Within MACE-MPA-0 (machine-learned potential), BaAu2AlGa [Pmm2] (shear strain of +3.6% between the [010] and [001] directions) is found to have a strain energy per atom of 2.646 meV per atom and a shear stress σs of 0.999 GPa.
Within PET-OMat-S (machine-learned potential), YCr2Si2 [I4/mmm] (+2% biaxial strain in the (001) plane) is found to have a strain energy per atom of 5.212 meV per atom and an average in-plane stress (tensile positive) of 2.573 GPa.